c-silicon, substitutional Al impurity paired with a substitutional Zn impurity, charge 0, spin 1/2, about Cs symmetry, nucleus: Si with 3 Si at 2.34 to 2.37 Å and 1 Al at 2.41 Å, 4.52 Å from the atom with the most spin, mean of 2 alike; PBEsol on HSE06 geometries (remark: the cell is far too small for this state); net spin on the atom (in its Voronoi cell) 0.021 electrons